Computed values

Calculations on the reaction C4H7O2* + H2O → nPrCOOH + OH* at a full inhibitor layer of butanoic acid (bound by nPrCOOH + OH* → C4H7O2* + H2O; 5.0 per nm²) on a-HfO₂ (6.7 OH/nm²) (1.19 nm² supercell, gas pressure 10 Pa) with transition-state theory on HSE06-D3(BJ)//r2SCAN+rVV10 (remark: r2SCAN+rVV10 missed its lab check on layers' densities and losses; one patch of a glass that a learned potential made; the products lie above the transition state; the saddle covers only an earlier part of the step; the saddle may be that of another motion; the top comes before the co-reactant splits; with estimated vibrations) yield a log10 of the reactive sticking coefficient at 250 °C of -9.9.
With transition-state theory on r2SCAN+rVV10, we obtain for tricarbonyl(trimethylenemethane)ruthenium adsorbed on a full inhibitor layer of butylphosphonic acid (bound by BuPO3H2 + OH* → PC4H10O3* + H2O; 3.8 per nm²) on disordered RuO2 layer on Ru(0001), with 3.8 OH per nm² (a model of ruthenium's native oxide) (1.57 nm² cell) (remark: not checked against measurements; one patch of a glass that a learned potential made; with estimated vibrations) a kB T² d ln k_des/dT for molecular desorption at 250 °C of 0.61 eV, a log₁₀ of the Arrhenius prefactor for desorption of the intact molecule, in s⁻¹, at 250 °C of 17.6, a log10 of the molecular desorption rate constant in s⁻¹ at 150 °C of 10.2, a log10 of the molecular desorption rate constant in s⁻¹ at 250 °C of 11.7 and a log10 of the molecular desorption rate constant in s⁻¹ at 350 °C of 12.6.
Calculations on the reaction MoO2(acac)* + H2 → MoHO(OH)(acac)* on amorphous MoO3 with 4.1 OH per nm² (a model of molybdenum's native oxide), carrying the product of O-H* + MoO2(acac)2 → O-MoO2(acac)* + Hacac (1.46 nm² supercell, gas pressure 10 Pa) with transition-state theory on optB88-vdW//r2SCAN+rVV10 (remark: not checked against measurements; a structure isn't fully relaxed; one patch of a glass that a learned potential made; the precursor's own reaction is doubtful; the product can fall back, so it assumes a further step that takes 1 s; with estimated vibrations) yield a log10 of the net rate per site in s⁻¹ at 150 °C, ignoring competing reactions of -19.3, a log10 of the net rate per site in s⁻¹ at 250 °C, ignoring competing reactions of -17.5, a log10 of the net rate per site in s⁻¹ at 350 °C, ignoring competing reactions of -16.4 and a log10 of the net rate per site in s⁻¹ at 450 °C, ignoring competing reactions of -15.5.
With r2SCAN+rVV10, we obtain for dimethylbis(methylcyclopentadienyl)hafnium adsorbed on a full inhibitor layer of acetic acid (bound by AcOH → C2H3O2* + ½ H2; 7.4 per nm²), less one molecule per cell, on clean W(110) (A = 1.48 nm² per cell) (remark: its electronic state is in doubt) a minimum distance between hydrogen atoms of the molecule and hydrogen atoms of the inhibitors of 2.31 Å, an elevation of the precursor's Hf above the highest non-hydrogen atom of the undisturbed layer of 4.4 Å and a net Bader charge on the adsorbed molecule of 0.01 e.
With rev-vdW-DF2//r2SCAN+rVV10, we obtain for the reaction Si-H* + GeCl4 → Si-Cl* + GeHCl3 on dimerized (100) face of Si₀.₅Ge₀.₅ (2×1 reconstruction, every dimer atom singly H-terminated) (A = 1.22 nm² per cell) (remark: r2SCAN+rVV10 missed its lab check on barriers; one random arrangement of the alloy) a ΔE‡ (from the adsorbed state) of 1.14 eV and an energy of the transition state with respect to the separated reactants of 0.82 eV.
With transition-state theory on r2SCAN+rVV10, we obtain for tricarbonyl(trimethylenemethane)ruthenium adsorbed on a full inhibitor layer of acetic acid (bound by AcOH → C2H3O* + O* + ½ H2; 3.9 per nm²), less one molecule per cell, on bare Mo(110) (1.54 nm² cell, gas at 10 Pa) (remark: not checked against measurements; it binds more strongly between the inhibitors; rates may be too high at low temperature; with estimated vibrations) a log10 θeq of the intact molecule at 250 °C, neglecting reactions of -7.8.
With transition-state theory on optB88-vdW//r2SCAN+rVV10, we obtain for H2 adsorbed on amorphous WO3 with 4.1 OH per nm² (a model of tungsten's native oxide), carrying the product of O-H* + Ru(EtCp)(dmpd) → O-Ru(EtCp)* + Hdmpd (A = 1.46 nm² per cell) (remark: not checked against measurements; one patch of a glass that a learned potential made; the precursor's own reaction is doubtful) a kB T² d ln k_des/dT for molecular desorption at 250 °C of 0.26 eV, a log10 of the molecular desorption rate constant in s⁻¹ at 150 °C of 12.3 and a log10 of the molecular desorption rate constant in s⁻¹ at 250 °C of 12.9.
With transition-state theory on optB88-vdW//r2SCAN+rVV10, we obtain for bis(acetylacetonato)dicarbonylruthenium adsorbed on a full inhibitor layer of butanethiol (bound by BuSH → C4H9S* + ½ H2; 5.6 per nm²), less one molecule per cell, on pristine TiN(100) (1.78 nm² supercell, gas pressure 10 Pa) (remark: not checked against measurements; its electronic state is in doubt; the reference layer relaxed to a lower form; with estimated vibrations) a log10 θeq of the intact molecule at 250 °C, neglecting reactions of -8.0.
With r2SCAN+rVV10, we obtain for the reaction 2 SiC4H11O3* → SiC4H12O3* + C4H9 + SiHO3* at a full inhibitor layer of butyltrihydroxysilane (bound by Si(nBu)(OH)3 → SiC4H11O3* + ½ H2; 5.1 per nm²) on clean Ru(0001) (A = 1.57 nm² per cell) a Bader charge of the reacting Ru atom at the transition state of 0.10 e, a Bader charge of the reacting Si atom at the transition state of 2.88 e and a Bader charge of the reacting C atom at the transition state of -0.15 e.
With transition-state theory on optB88-vdW//r2SCAN+rVV10, we obtain for HfCl4 adsorbed on a full inhibitor layer of benzoic acid (bound by PhCOOH + OH* → C7H5O2* + H2O; 3.4 per nm²), less one molecule per cell, on amorphous SiO2 with 4.1 OH per nm² (1.45 nm² cell, gas at 10 Pa) (remark: not checked against measurements; one patch of a glass that a learned potential made; the slab has a lower form; with estimated vibrations) a log10 θeq of the intact molecule at 250 °C, neglecting reactions of 0.0.
With transition-state theory on rev-vdW-DF2//r2SCAN+rVV10, we obtain for H2 adsorbed on amorphous TiO₂ with an OH density of 4.1 nm⁻² and an adsorbed O-Mo(CO)₃(cht·H)* left by O-H* + Mo(cht)(CO)₃ (1.46 nm² supercell, gas pressure 10 Pa) (remark: not checked against measurements; one patch of a glass that a learned potential made) a log10 θeq of the intact molecule at 250 °C, neglecting reactions of -9.0.
Calculations on bis(acetylacetonato)dicarbonylruthenium adsorbed on clean Co(0001) (A = 1.47 nm² per cell) with r2SCAN+rVV10 (remark: crowded by its periodic images; the adsorbed molecule has a nearly broken bond) yield a nearest-neighbour distance from the molecule's C to surface Co of 1.96 Å, a nearest-neighbour distance from the molecule's Ru to surface Co of 2.59 Å, a nearest-neighbour distance from the molecule's O to surface Co of 2.04 Å, a percentage elongation of the most stretched Ru-O bond of the adsorbate of 110 % and a net Bader charge on the adsorbed molecule of -2.01 e.
With r2SCAN+rVV10, we obtain for the reaction AlH3(NMe3) → AlH2(NMe3)* + H* (AlH3(NMe3) = trihydrido(trimethylamine)aluminium) at a full inhibitor layer of aniline (bound by aniline → C6H6N* + ½ H2; 5.4 per nm²) on clean Cu(111) (A = 1.48 nm² per cell) (remark: not checked against measurements; a lower path may exist; from a constrained structure, not a true saddle) an energy of the transition state with respect to the separated reactants of 3.65 eV and a ΔE‡ (from the adsorbed state) of 3.94 eV.
Calculations on the reaction MoO2(acac)* + H2 → MoHO(OH)(acac)* on amorphous Si3N4 with 4.3 NH2 and 4.3 NH per nm², carrying the product of N-H* + MoO2(acac)2 → N-MoO2(acac)* + Hacac (2.33 nm² supercell, gas pressure 10 Pa) with transition-state theory on ωB97M-V//r2SCAN+rVV10 (remark: not checked against measurements; its edge-sharing tetrahedra may be unusually reactive; one patch of a glass that a learned potential made; the precursor's own reaction is doubtful; the reference surface relaxed to a lower form; the slab has a lower form; with estimated vibrations) yield a log10 k_fwd (k_fwd in s⁻¹, adsorbed reactant) at 250 °C of -5.7.
Calculations on the reaction N-H* + Hf(NMe2)4 → N-Hf(NMe2)3* + HNMe2 (Hf(NMe2)4 = tetrakis(dimethylamido)hafnium) at a full inhibitor layer of (dimethylamino)trimethylsilane (bound by SiMe3(NMe2) + H* → SiC3H9* + C2H7N; 2.5 per nm²), less one molecule per cell, on amorphous Si2N2O with 1.7 NH2, 3.4 OH and 3.4 NH per nm² (1.18 nm² cell) with rev-vdW-DF2//r2SCAN+rVV10 (remark: not checked against measurements; its edge-sharing tetrahedra may be unusually reactive; one patch of a glass that a learned potential made; the slab has a lower form) yield an energy of the transition state with respect to the separated reactants of 0.69 eV, a ΔE‡ (from the adsorbed state) of 1.44 eV, an inhibitor-induced shift in transition-state energy (inhibited minus uninhibited surface, each at its best site) of 1.54 eV, a reaction energy to the adsorbed products, relative to the separated reactants of 0.18 eV and a ΔE, separated reactants → separated products of -0.15 eV.
With rev-vdW-DF2//r2SCAN+rVV10, we obtain for the reaction HfCp(NMe2)3 → Hf(C5H5)(NMe2)2* + NMe2* (with further changes of bonds; HfCp(NMe2)3 = (cyclopentadienyl)tris(dimethylamido)hafnium) on bare NiSi(010), in the setting Pnma, whose b is the shortest axis (1.13 nm² cell) (remark: r2SCAN+rVV10 missed its lab check on barriers; crowded by its periodic images; the slab has a lower form) a ΔE‡ (from the adsorbed state) of 0.12 eV and an energy of the transition state with respect to the separated reactants of -1.71 eV.
With transition-state theory on HSE06-D3(BJ)//r2SCAN+rVV10, we obtain for the reaction MoO2Cl* + H2 → MoHO2* + HCl on wurtzite CoO(0001) with 5.7 bridging OH per nm² (a model of cobalt's native oxide), carrying the product of MoO2Cl2 → MoO2Cl* + Cl* (1.40 nm² cell, gas at 10 Pa) (remark: not checked against measurements) a log10 of the net rate per site in s⁻¹ at 150 °C, ignoring competing reactions of -11.9, a log10 of the net rate per site in s⁻¹ at 250 °C, ignoring competing reactions of -9.2, a log10 of the net rate per site in s⁻¹ at 350 °C, ignoring competing reactions of -7.3 and a log10 of the net rate per site in s⁻¹ at 450 °C, ignoring competing reactions of -6.0.
Calculations on MoCl5 adsorbed on a full inhibitor layer of ethanol (bound by EtOH → C2H5O* + H*; 5.1 per nm²), less one molecule per cell, on bare (001) face of TiSi₂ in the C54 structure (Strukturbericht notation) (A = 1.57 nm² per cell) with transition-state theory on optB88-vdW//r2SCAN+rVV10 (remark: not checked against measurements; the slab has a lower form; with estimated vibrations) yield a kB T² d ln k_des/dT for molecular desorption at 400 °C of 2.33 eV, a log10 of the molecular desorption rate constant in s⁻¹ at 250 °C of -3.1, a log10 of the molecular desorption rate constant in s⁻¹ at 400 °C of 1.9 and a log10 of the molecular desorption rate constant in s⁻¹ at 550 °C of 5.1.
Calculations on the reaction Ru(tmm)(CO)3 → Ru(tmm)(CO)2* + CO (Ru(tmm)(CO)3 = tricarbonyl(trimethylenemethane)ruthenium) at a full inhibitor layer of aniline (bound by aniline → aniline*; 0.9 per nm²) on a-Al₂O₃ with 7.2 F/nm² (1.11 nm² supercell, gas pressure 10 Pa) with transition-state theory on ωB97M-V//r2SCAN+rVV10 (remark: not checked against measurements; an unconfirmed saddle; one patch of a glass that a learned potential made; the slab has a lower form; with estimated vibrations) yield an Arrhenius activation energy of the reaction from the adsorbed state at 250 °C of 1.73 eV, a log10 k_fwd (k_fwd in s⁻¹, adsorbed reactant) at 250 °C of -3.9, a log10 of the rate constant of the reverse reaction in s⁻¹ at 250 °C of 9.1 and a log10 of the reactive sticking coefficient at 250 °C of -15.4.
With optB88-vdW//r2SCAN+rVV10, we obtain for the reaction EtOH → OEt* + H* (by O-H scission, with the H going to the surface's N; EtOH = ethanol) on bare cubic TaN(100), distorted (1.54 nm² cell) (remark: not checked against measurements; a structure isn't fully relaxed; its electronic state is in doubt; the ideal slab's distortion is peculiar to this cell) a reaction energy to the adsorbed products, relative to the separated reactants of -1.76 eV.
Calculations on the reaction MoO2(acac)* + H2 → MoHO2* + Hacac on Cu2O(100) with 5.6 bridging OH per nm² (a model of copper's native oxide), carrying the product of O-H* + MoO2(acac)2 → O-MoO2(acac)* + Hacac (1.43 nm² supercell, gas pressure 10 Pa) with transition-state theory on HSE06-D3(BJ)//r2SCAN+rVV10 (remark: not checked against measurements; the precursor's own reaction is doubtful) yield a log10 of the net rate per site in s⁻¹ at 150 °C, ignoring competing reactions of -10.8, a log10 of the net rate per site in s⁻¹ at 250 °C, ignoring competing reactions of -8.1, a log10 of the net rate per site in s⁻¹ at 350 °C, ignoring competing reactions of -6.4 and a log10 of the net rate per site in s⁻¹ at 450 °C, ignoring competing reactions of -5.1.
With transition-state theory on optB88-vdW//r2SCAN+rVV10, we obtain for the reaction N-H* + Hf(NMe2)4 → N-Hf(NMe2)3* + HNMe2 (Hf(NMe2)4 = tetrakis(dimethylamido)hafnium) at a full inhibitor layer of butanethiol (bound by BuSH + NH2* → C4H9S* + NH3; 3.4 per nm²), less one molecule per cell, on Si(100)-(2×1), with one NH2 and one H on each dimer, and every NH2 on the same side of the row (1.18 nm² cell, gas at 10 Pa) (remark: not checked against measurements; an unconfirmed saddle; the separated products may be too high; with estimated vibrations) a log10 of the net rate per site in s⁻¹ at 150 °C, ignoring competing reactions of -4.2, a log10 of the net rate per site in s⁻¹ at 250 °C, ignoring competing reactions of -4.7 and a log10 of the net rate per site in s⁻¹ at 350 °C, ignoring competing reactions of -5.0.
Calculations on the reaction Hf(NMe2)4 → Hf(NMe2)3* + NMe2* (Hf(NMe2)4 = tetrakis(dimethylamido)hafnium) at a full inhibitor layer of butanal (bound by butanal → C4H7O* + ½ H2; 5.4 per nm²), less one molecule per cell, on clean Pt(111) (1.67 nm² supercell, gas pressure 10 Pa) with transition-state theory on optB88-vdW//r2SCAN+rVV10 (remark: not checked against measurements; from a constrained structure, not a true saddle; the final products' energy is unknown; the reference layer relaxed to a lower form; with estimated vibrations) yield a log10 of the net rate per site in s⁻¹ at 150 °C, ignoring competing reactions of -30.0, a log10 of the net rate per site in s⁻¹ at 250 °C, ignoring competing reactions of -25.7 and a log10 of the net rate per site in s⁻¹ at 350 °C, ignoring competing reactions of -22.7.
Calculations on H2 adsorbed on amorphous Ta₂O₅ with 4.7 OH per nm² after the reaction O-H* + MoCp2H2 → O-MoH(C₅H₅)₂* + H₂ (1.27 nm² supercell, gas pressure 10 Pa) with transition-state theory on optB88-vdW//r2SCAN+rVV10 (remark: not checked against measurements; one patch of a glass that a learned potential made; the precursor's own reaction is doubtful; the slab has a lower form) yield a log10 θeq of the intact molecule at 250 °C, neglecting reactions of -7.7.
With transition-state theory on HSE06-D3(BJ)//r2SCAN+rVV10, we obtain for the reaction [C6H6N]* + HfCl4 → Cl* + [C6H6N]HfCl3 at a full inhibitor layer of aniline (bound by aniline + OH* → C6H6N* + H2O; 3.3 per nm²), less one molecule per cell, on hydroxylated hexagonal La₂O₃(0001) (10.0 OH/nm²) (1.20 nm² supercell, gas pressure 10 Pa) (remark: not checked against measurements; from a constrained structure, not a true saddle; the constraint may raise the top; the products lie above the transition state; the slab has a lower form; the surface has many forms, and lower ones may exist; with estimated vibrations) a log10 k_fwd (k_fwd in s⁻¹, adsorbed reactant) at 250 °C of 7.7.